InP/In0.1875Al0.3125Ga0.5As0.8125P0.1875 on InP(110) by HSE06+SOC -> CBO (second layer relative to the first layer) 0.0415 eV, VBO (first layer relative to the second layer) -0.347 eV, calculated band gap of the first layer 1.38 eV, calculated band gap of the second layer 1.08 eV
Cu3Al(100) with a Cu(111) overlayer by r2SCAN+rVV10 -> work of separation 3.60 J/m2, minimum atom–atom distance between film and substrate 2.52 Å, Φ(film) − Φ(substrate) -0.0939 eV
trigonal La2O3(01-11) with a MoC(10-10) overlayer, coincidence cell 3 by r2SCAN+rVV10 (remark: this method failed a lab check: work of separation) -> work of separation 1.41 J/m2
AgCoO2(0001)/MgB9N(0001) by r2SCAN+rVV10 with HSE06 band edges -> VBO (film relative to the substrate) -0.846 eV, CBO (film relative to the substrate) -0.404 eV
BaZnOS(010) with a KAuO2(010) overlayer, coincidence cell 2 by r2SCAN+rVV10 -> work of separation 0.224 J/m2, minimum atom–atom distance between film and substrate 3.07 Å, interface dipole -0.191 eV
Ta(110)/B-type pentoxide-structured Ta2O5(110) stack by r2SCAN+rVV10 with HSE06 band edges -> n-type barrier height 0.669 eV [expt.: Ta on Ta2O5: Schottky barrier for electrons 1.1 eV (plasma-anodized film)]
Ag2GeTe3 (Imm2) by r2SCAN+rVV10 -> heat of formation 0.0 eV/atom
Mg(OH)2/MgAl2S4 van der Waals heterostructure by r2SCAN+rVV10 -> interface binding energy 12.3 meV/Å², d_interlayer 2.49 Å